1. polar orthorhombic (Pca21) ZrO2 with Si on 6.25% of the cation sites, with the dopants filling adjacent cation planes in turn, normal to the polar phase's c axis, stress-free, Zr30Si2O64 cell, uniform polarization reversal through the tetragonal structure: r²SCAN+rVV10 (remark: not checked against measurements; the path passes a structure below both polar states) switching barrier 3.1 meV per formula unit
2. Ag in Fm-3m, O trapped at a vacancy, O next to 4 Ag, including the vacancy's formation, O taken from H2O with release of H2: RPBE on rescaled r²SCAN geometries (remark: not checked against measurements) solution energy (without zero-point energy) 3.15 eV, solution energy (with zero-point energy from r2SCAN) 2.90 eV
3. MoSi2 in I4/mmm, dissolved Ag, rich limits set by the pure elements or spontaneous vacancies, ignoring other compounds: r2SCAN meta-GGA (remark: not checked against measurements; may not be converged with the cell's size; this route is in doubt) equilibrium activation energy of diffusion as an interstitial, from its most stable site (Mo-rich) 6.92 eV, equilibrium activation energy of diffusion as an interstitial, from its most stable site (Si-rich) 6.21 eV
4. reaction 1/2 [CoCl2]2(g) + 6 SiH2I2(g) → CoSi2(s) + 3 SiI4(g) + SiCl2(g) + 6 H2(g): ωB97M-V with measured sublimation enthalpies and rev-vdW-DF2's formation energy of the solid (remark: this method missed its lab check) reaction enthalpy at 298 K -1.94 eV
5. layered hexagonal GaN alloyed with Sc (8.33% of the cation sublattice), flat layers imposed, epitaxially strained to the (0001) plane of the wurtzite phase at +1% biaxial strain, single Ga44Sc4N48 SQS: r²SCAN+rVV10 mean Bader charge of Ga 1.70 e, mean Bader charge of Sc 1.90 e, mean Bader charge of N -1.72 e
6. SiO2 (amorphous, 4.1 surface OH per nm²), Hf atom (in Cl3Hf; bonded to 3 Cl, and to 2 O of the surface) of the adsorbed product of the step O-H* + HfCl4 → O-HfCl3* + HCl, θ = 0.69 nm⁻²: HSE06 ΔSCF on r²SCAN+rVV10 geometries (remark: its lab check passed, but had no case like this; one small patch, and a learned potential made the glass; the surface is metastable, as it has a lower form; its calibration, in a metal, may not carry over; the product may have lower forms; less sure for a transition metal in a compound) core-level Hf 4f7/2 binding energy (from the vacuum level of the adsorbate-free surface, calibrated to one measured line) 23.23 eV
7. fluorinated (001) surface of monoclinic HfO2 with a bridging F coverage of 7.6 nm⁻², C atom (in C3H9Si; bonded to 3 H and Si; C-Si 1.87 Å) of reacted SiMe3Cl (split into C3H9Si (on O) and Cl (on Hf)), θ = 0.95 nm⁻²: r²SCAN on r²SCAN+rVV10 geometries (remark: one of several forms of this termination; the surface is metastable, as it has a lower form; other products may be lower) Bader charge of C (ground state) -0.72 e, Bader charge of C (with the core hole, counting its charge) -1.40 e, adsorbate's gain of Bader electrons with the core hole (which overstates the charge transfer) 0.12
8. the aqueous cleavage of the Si-O bond of Si(CH3)(OH)2-OSiH3 (a cluster model of a low-k organosilicate) by water (helped by H3PO4), 3 further explicit waters, etchant at 1 mol/L, associative path: PBE0-D3(BJ)/SMD//B3LYP-D4 (remark: this method missed its lab check) Gibbs energy barrier at 25 °C (largest rise from the reactants or any minimum reached first) 92.6 kJ/mol, log10 of the Eyring rate per bond in s⁻¹ (25 °C, 1 mol/L of etchant) -3.4
9. wurtzite AlN, As_N defect: r2SCAN meta-GGA (remark: this charge state isn't settled) Bader charge of the As atom (defect charge +3) -0.74 e
10. indium zinc oxide (amorphous, 5 In per 1 Zn), O atom (of a hydroxyl; neighbours In at 2.26 Å (which has 6 O), In at 2.32 Å (5 O), In at 2.41 Å (6 O); H at 0.990 Å; 0.99 Å from the defect) at interstitial H (charge +1; as a hydroxyl; nearest metals In at 2.6 Å, In at 2.7 Å, In at 2.9 Å, In at 3.0 Å and In at 3.2 Å): r²SCAN ΔSCF (remark: a learned potential made the glass; without the cell's charged background, about 0.2 eV higher per unit of positive charge) core-level O 1s binding-energy shift (relative to its element's mean in the defect-free film) 1.57 eV
11. H_i in a-InGaZnO4, avg. over sites: HISS (remark: a learned potential made the glass; not checked against measurements; only 19 of 64 sites gave a value; in r2SCAN it would probably ionise first at some sites; a larger cell would probably lower r2SCAN's barrier at most sites) lowest single-hop barrier (charge -1, from H on metal to a hydroxyl) 1.43 eV
12. WSi2 in #139, shear displacement of 1/2[1-11] across the (110) slip plane, cut at d = 2.20 Å, normal strain ε⊥ = −3% (tension positive), with the work term of the constant normal stress included: RPBE on r²SCAN geometries (remark: not checked against measurements) unstable stacking fault energy (relaxed only along the normal) 2486 mJ/m²
13. Ti2N in P42/mnm, Cu on Ti's site: r2SCAN meta-GGA magnetic moment of Cu 0.0 μB, relaxation volume -1.6 Å³, shortest Cu-N distance 2.03 Å
14. molecular O2 trapped interstitially in an amorphous In/Ga/Zn oxide, In:Ga:Zn = 1:1:2, εF at the CBM, chemical potential taken from O2 gas: HSE06 (relaxed in HSE06) (remark: a learned potential made the glass; not checked against measurements, and a related check on crystals missed; without dispersion) standard deviation over sites beside voids of the formation energy (charge 0) 0.46 eV, standard deviation over sites beside voids of the formation energy (charge -1) 0.54 eV, standard deviation over sites beside voids of the formation energy (charge -2) 0.67 eV
15. reaction Ir(EtCp)(cod)* → Ir(EtCp)* + cod* on Ir(111) precovered with 7.4 O per nm², 1.61 nm² cell, cod: 1,5-cyclooctadiene: RPBE//rev-vdW-DF2 (remark: DFT didn't follow the whole path; it binds differently on the clean surface; the clean surface's value is doubtful) energy of the transition state less that on the clean surface, both relative to the gas -0.38 eV
16. reaction of water with Si(SiH3)3-Cl (a cluster model for silicon previously etched with a halogen) that breaks the Si-Cl bond in aqueous solution, associative reaction in pure water with 3 more waters included explicitly: r²SCAN-D4/SMD//B3LYP-D4 (remark: this method missed its lab check) Gibbs energy barrier at 25 °C (largest rise from the reactants or any minimum reached first) 27.2 kJ/mol, log10 of the Eyring rate per bond in s⁻¹ (25 °C, in pure water) 8.0
17. gas-phase dissociative ionization e⁻ + BCl3(NHMe2) → BCl2(NHMe2)⁺ + Cl + 2 e⁻: ωB97M-V//ωB97X-D3(BJ) (remark: not checked against measurements) thermochemical threshold energy at 0 K 10.18 eV
18. the Ta adatom on Si-terminated C40 TaSi2(10-11), top atoms shifted to the lowest form found in the cut's own cell: DFT (PBEsol) (remark: the same calculation in r2SCAN missed its lab check on pure metals' adatoms; its lowest form is Ta on Si's site plus Si adatom; a lower path may exist) migration barrier (along [010]) 1.54 eV, activation energy of diffusion, formation plus migration (along [010], stoichiometric crystal at 300 °C) 2.95 eV, saddle-point energy relative to the unreconstructed defect (along [010]) 1.33 eV, migration barrier (across [010]) 1.64 eV, activation energy of diffusion, formation plus migration (across [010], stoichiometric crystal at 300 °C) 3.05 eV, migration barrier counted from the lowest metastable state on its path (across [010]) 1.43 eV
19. vertical stack of monolayer MoSe2 (top) and polar monolayer CuBiP2Se6 (bottom), 2×2 on 1×1, polar layer lattice-matched by strain and polarized toward MoSe2, contact on its copper side: rev-vdW-DF2 (remark: not checked against measurements) valence band edge of MoSe2 relative to the vacuum below the polar layer -5.837 eV, conduction band offset (MoSe2's edge minus the polar layer's) 0.364 eV, conduction band edge of MoSe2 relative to the vacuum below the polar layer -4.324 eV
20. Si-O bond breaking by acid hydrolysis (H3O⁺, aqueous) in the Si(OH)3-OSi(OH)3 cluster model of SiO2, microsolvated by 4 extra waters, 1 mol/L etchant, associative route: r²SCAN-D4/SMD//B3LYP-D4 (remark: this method missed its lab check; probably too high, as the hydronium must stay beside the bond) Gibbs energy barrier at 25 °C (largest rise from the reactants or any minimum reached first) 76.9 kJ/mol, log10 of the Eyring rate per bond in s⁻¹ (25 °C, 1 mol/L of etchant) -0.7
21. CuNbTe2 in #11, r2SCAN-optimized geometry with lattice parameters b < a < c: LAK + Boltzmann transport with a constant mean free path (remark: the same calculation in r2SCAN missed its lab check; so anisotropic that a polycrystal's value can lie far from the mean) apparent carrier density from the size of the mean Hall coefficient at 295 K 2.40 ×10²² cm⁻³, Hall mobility at 295 K per nm of mean free path 0.620 cm²/(V s)
22. 4H-SiC, (O_C + V_Si) complex, C_h–Si_k site pair, total magnetization 1 μ_B (q = +1) and 2 μ_B (q = 0): r²SCAN + one-dimensional multiphonon theory with HSE06 coupling (remark: may be a broken-symmetry spin state; other routes probably dominate; such values missed their lab check badly, and real capture can be far faster) direct multiphonon capture cross-section at 300 K (hole capture at charge 0) 1.2e-17 cm²
23. bare tungsten(110), HfCl4 adsorbed on a full inhibitor layer of hexafluoroacetylacetone (enol) (bound by Hhfac → C5HO2F6* + ½ H2; 2.0 per nm²), less one molecule per cell,, lateral cell area: 1.48 nm²: r²SCAN+rVV10 shortest distance from the molecule's Cl to the surface's W 2.60 Å, shortest distance from the molecule's Hf to the surface's W 2.83 Å, height of the precursor's Hf above the undisturbed layer's top heavy atom -1.8 Å, net Bader charge of the adsorbed molecule -0.53 e
24. BN(C(CH3)(NCH3))(CH3)(ads) on Ru(10-15): optB88-vdW//rev-vdW-DF2 (remark: the same calculation in rev-vdW-DF2 missed its lab check) formation energy (against BH3(g), NH3(g), CH4(g) and H2(g)) 0.06 eV